1. Zr₂BBi (No. 194): r²SCAN plasma frequency 4.46 eV, Fermi velocity v_F (rms) 5.38 ×10⁵ m/s, interconnect figure of merit ρλ 14.6 ×10⁻¹⁶ Ω m², smallest principal plasma frequency 3.79 eV, largest principal plasma frequency 4.76 eV, ρλ product along the best axis 13.7 ×10⁻¹⁶ Ω m²
2. strontium zinc germanide Sr₂ZnGe₃ (No. 194): r²SCAN size of the Zn NMR quadrupolar coupling C_Q 33.9 MHz, highest Zn NQR frequency 10.2 MHz
3. Y6ScS8 (Fm-3m): r²SCAN plasma frequency 4.22 eV, Fermi velocity v_F (rms) 6.46 ×10⁵ m/s, interconnect figure of merit ρλ 19.3 ×10⁻¹⁶ Ω m²
4. zirconium nickel silicide Zr₆NiSi₂ (No. 189): r²SCAN resistivity × MFP, worst axis 33.8 ×10⁻¹⁶ Ω m²
5. intermetallic PdPt₆Cu (No. 123): r²SCAN CIE 1976 lightness 89, colour parameter a* 0.00, b* 4, chroma C* 4
6. PtFrTeO₆ (No. 149): r²SCAN theoretical E_g (with SOC) 0.11 eV
7. intermetallic NiPdZn₄ (No. 12): r²SCAN (remark: metallic, and in good metals electrons carry most of the heat) bulk-to-shear modulus ratio 3.19, speed of sound (longitudinal) 4.70 km s⁻¹, transverse acoustic velocity 2.21 km s⁻¹, average acoustic velocity 2.49 km s⁻¹, θ_D 314 K, κ_ph,min 0.91 W/(m K)
8. bismuth bromide (BiBr₃) (No. 12): r2SCAN+rVV10 m*_DOS,h 3.1 m0, effective density of states at the valence band edge at room temperature 1.4e+20 cm⁻³, energy separation ΔE to the next valence band 0.00 eV
9. Sr2RhIr3Si4 (P-4m2): r²SCAN unscreened free-carrier plasma energy ħω_p 4.04 eV, unscreened plasma energy (minimum over polarisation directions) 2.04 eV, ħω of the lowest plasmon 17.02 eV, quasi-static Q_LSPR (−ε_1/ε_2) at 633 nm 0.49, solar absorptance of an opaque sample 40 %, light transmittance τ_v of a 10 nm layer 34 %
10. Li₄Ni₃MnP₄O₁₆ (No. 6): HSE06 highest Mn on-site moment magnitude within atom-centered spheres 4.22 Bohr magnetons, highest Ni on-site moment magnitude within atom-centered spheres 1.74 Bohr magnetons
11. beta-vanadium pentoxide (No. 11): r2SCAN + SOC r2SCAN gap with SOC 1.80 eV; vs lab value: V2O5 (Pmmn): band gap = 2.35 eV
12. KRbAs₂P (No. 69): r2SCAN+rVV10 average Bader volume per Rb atom 28.6 Å3, average Bader volume per K atom 23.7 Å3, average Bader volume per As atom 34.7 Å3, average Bader volume per P atom 36.2 Å3
13. Ba₂HoB₂O₆Cl (No. 11): r2SCAN shifted to the HSE06 gap long-wavelength limit of the optical refractive index n_∞ 1.75, ion-clamped dielectric constant 3.05, optical constant n at 589 nm 1.77, birefringence in the long-wavelength limit 0.065, Δn(589 nm) 0.068, Abbe's number 55
14. potassium lead plutonium chloride KPbPu₂Cl₈ (No. 10): r2SCAN+U plasma frequency 0.40 eV, Fermi velocity v_F (rms) 0.75 ×10⁵ m/s, interconnect figure of merit ρλ 251 ×10⁻¹⁶ Ω m², smallest principal plasma frequency 0.05 eV, largest principal plasma frequency 0.67 eV, ρλ product along the best axis 88.8 ×10⁻¹⁶ Ω m²
15. FeMo2Se4 (P-1): r²SCAN slope of E_g versus pressure -25.6 meV/GPa, theoretical band gap volume deformation potential 1.29 eV, theoretical a_V (lowest direct gap) 1.29 eV, incompressibility K 50.4 GPa
16. zinc nitrate (Zn(NO₃)₂) (No. 146): r2SCAN+rVV10 energy above the convex hull 67 meV per atom, atomization energy per atom 3.72 eV per atom, ρ 3.31 g/cm³
17. Al₂IrNiCo₂Mn₂ (No. 115): r²SCAN bulk modulus 191 GPa
18. sodium lithium titanium bromide NaLi₂TiBr₆ (No. 1): r2SCAN+U+rVV10 shifted to the HSE06 gap long-wavelength limit of the optical refractive index n_∞ 1.90, ion-clamped dielectric constant 3.60, optical constant n at 589 nm 1.96, birefringence in the long-wavelength limit 0.027, Δn(589 nm) 0.037, energy at which direct absorption first reaches 1 per micrometre 2.74 eV
19. intermetallic Co₂Rh₃Pt₂ (No. 65): r²SCAN cell volume per atom 13.8 Å³ per atom
20. Mg5TiIr6 (Immm), 193Ir Mössbauer spectrum: r²SCAN mean isomer shift δ with respect to metallic iridium 0.09 mm/s
21. Ir3PdSi4 (Pm): r²SCAN (remark: metallic, and in good metals electrons carry most of the heat) bulk-to-shear modulus ratio 2.08, speed of sound (longitudinal) 5.49 km s⁻¹, transverse acoustic velocity 2.97 km s⁻¹, average acoustic velocity 3.32 km s⁻¹, θ_D 406 K, κ_ph,min 1.1 W/(m K)
22. Cs2GeVF6 (Fm-3m): r2SCAN+U theoretical bandgap 2.46 eV
23. mercury cadmium telluride HgCdTe₂ (No. 62): r2SCAN + SOC SOC-induced valence-band spin splitting 0.00 meV, valence-band spin-splitting coefficient α 0.00 eV Å, SOC-induced conduction-band spin splitting 0.00 meV, SOC-induced spin-splitting parameter α (conduction band) 0.00 eV Å
24. VNaK₂OF₅ (No. 107): r2SCAN+U m_e* 21.00 m0